crystal & symmetry & case & functional & calculated electronic band gap [eV] \\
\hline
Pb4Hg3S6Se & R3m, no. 160 & at 1 GPa & optB88-vdW & 0.43 \\
Pt2CoNi & C2/m, no. 12 & - & PBEsol+DMFT & 0.00 \\
Co2RhAl3 & P4/mmm, no. 123 & - & hybrid DFT (HSE06) & 0.00 \\
HfZrGe2O8 & I-4m2, no. 119 & -1.5% isotropic strain within the (100) plane & MGGAC & 5.70 \\
LaSbO4 & C2/c, no. 15 & - & DD-r2SCANH & 5.16 \\
Sc2MnAgC & P4/mmm, no. 123 & - & r2SCAN+rVV10 & 0.00 \\
LiVOsGe & F-43m, no. 216 & - & hybrid DFT (HSE06) & 0.88 \\
PtIrSi & P4/nmm, no. 129 & keeping the PtNiSi lattice & vdW-DF-cx & 0.00 \\